DFT results

* Zr3SSe5 [P3m1], at 1 GPa: HSE06+D3(BJ) theoretical energy band gap 0.54 eV
* SiSe2 [Ibam], at 6 GPa: DFT (LDA) atomic volume 21.4 Å3/atom
* Y4Te3S4 [C2/m]: HISS theoretical energy band gap 2.39 eV
* Be3ZnSeTe3 [Pm], +2% biaxial strain in the (100) plane, other dimensions held: MVS theoretical Eg^dir 2.523 eV